{"compound": "a free-standing (0001) film of 7 cation layers cut from wurtzite (P63mc) AlN", "system": "2×2 cell, with 3 × (OH⁻ added on the positive face and H⁺ added on the negative face) per 33 Å² cell", "method": "r2SCAN+rVV10", "remark": "not checked against measurements", "effective coordination number (ECoN) of cation layer 7 from the positive polar face": 3.9}
{"compound": "vacuum-separated HfO2 (-101) slab containing 8 cation layers and constructed from the monoclinic structure (space group P21/c)", "system": "with 5 H2O taken up on each face per 35 Å² cell", "method": "r2SCAN+rVV10", "remark": "not checked against measurements; some molecules are loosely bound and turn easily; sensitive to the arrangement of H", "effective coordination number in cation layer 7, counted from the surface with the higher vacuum level": 6.8, "effective coordination number in cation layer 8, counted from the surface with the higher vacuum level": 6.7}
{"compound": "freestanding (011)-oriented Hf0.5Zr0.5O2 thin film 8 cation layers thick, cut from the ferroelectric orthorhombic Pca2_1 phase", "system": "polar axis c, Hf and Zr in alternate planes, with 3 HCl taken up on each face per 37 Å² cell", "method": "r2SCAN+rVV10", "remark": "not checked against measurements; it may have no barrier to the lower form; only metastable", "effective coordination number (ECoN) of cation layer 7 from the positive polar face": 6.4, "effective coordination number (ECoN) of cation layer 8 from the positive polar face": 6.1}
{"compound": "freestanding (011)-oriented ZrO2 thin film 8 cation layers thick, cut from the ferroelectric orthorhombic Pca2_1 phase", "system": "polar axis c, at +1.5% biaxial strain, bare, faces named by its polarization as cut", "method": "r2SCAN+rVV10", "remark": "not checked against measurements; the film left that phase as it relaxed, and what it became depends on the search", "effective coordination number (ECoN) of cation layer 7 from the positive polar face": 6.3, "effective coordination number (ECoN) of cation layer 8 from the positive polar face": 5.5}